First-principles data

NaHgAs (I4/mmm)
functional: r2SCAN+rVV10
magnetic moment: 0.00 μB/atom

CuO (Pm3̄m)
functional: r2SCAN+U
magnetic moment: 0.00 μB/atom